Simulation summary

ordered Hf0.5Ti0.5S0.5Se1.5 in P3m1 by LDA => density of states within about 0.4 eV of the Fermi level 0.340 states/eV per atom
beta-Mn-type Mo3Al2C, indium-for-aluminum substitution, 1 in every 8 substituted by r²SCAN => density of states within about 0.4 eV of the Fermi level 0.618 states/eV per atom